First-principles data

We ran RPBE//rev-vdW-DF2 on the reaction CH2C(O)CHCCH* → CH2CCHCCH* + O* on Al/Ir-terminated IrAl(110) and found that its activation energy from the adsorbed reactant is 1.47 eV. We ran CCSD(T)//ωB97X-D3(BJ) on the gas-phase dissociative ionization e⁻ + PH(iPr) → PH + iPr⁺ + 2 e⁻ (remark: not checked against measurements) and found that its Eth (thermochemical, 0 K) is 10.05 eV.